Within HISS, Cu$_3$Ga [Fm$\bar{3}$m] (remark: without LO-TO splitting) is found to have a highest phonon wavenumber at q = 0 (without LO–TO splitting) of 211 cm⁻¹.